When cubic tricopper nitride is calculated with HSEsol, the calculated widest gap in the density of states around EF is 0.856 eV and the calculated energy separation between the highest filled and lowest empty states is 0.856 eV. Experiment gives it a band gap of 1.75 eV.
When a neutral vacant oxygen site (site 1 of 3) in double perovskite Ca2CoWO6 (supercell size: 40 atoms) is calculated with DFT-HSE06 (remark: doubtful: the run may have ended in a false, metastable or unconverged electronic or spin state), the calculated widest gap in the density of states around EF is 1.258 eV and the calculated energy separation between the highest filled and lowest empty states is 0.000 eV.
We ran DFT-r2SCAN on Sb substituting for Ta in Ta2AlC MAX phase (P63/mmc) (1 in 16) and found that its ΔE_sub is 5.27 eV.
When a (100)-oriented surface of monoclinic CuSn2GaO4 (C2/m) (16.9 Å thick film) is calculated with DFT-PBEsol, the specific surface energy is 0.32 J/m2.
We ran DFT-r2SCAN on a neutral vacant chromium site in monoclinic KFeCr2O8 (C2/m) (relative to the pure elements, supercell of 36 atoms) (remark: not the ground state; doubtful) and found that its energy of formation is 9.77 eV.
We ran DFT-PBEsol on tetragonal VMn5Ga4 (P4/mmm) and found that its compression modulus is 146 GPa.
We ran DFT-PBEsol on CuZnCdInS4 (I-4) and found that its compression modulus is 73 GPa.
When monoclinic In4Sb2Te9 (C2/m) is calculated with PBEsol+D3(BJ) (remark: doubtful: it includes the strain energy of another functional's geometry), the ΔE_mix vs. P-3m1 Sb2Te3 and P-3m1 In2Te3 is -19.00 meV/atom.
When a (100)-oriented surface of tetragonal Ag2ZnSiO4 (I-4) (7.4 Å thick film) is calculated with DFT-HSE06, the ionization energy is 7.32 eV.
When orthorhombic ordered Cd0.25Hg0.75S0.5Te0.5 (Amm2) is calculated with DFT-r2SCAN, the compression modulus is 48 GPa.
When hexagonal MnNi3 (P63/mmc) is calculated with r2SCAN+rVV10, the E_form is -0.19 eV atom⁻¹.
When tetragonal ordered Sn0.5Si2.5C (P-42m) is calculated with DFT-HSE06, the calculated electronic band gap is 0.00 eV.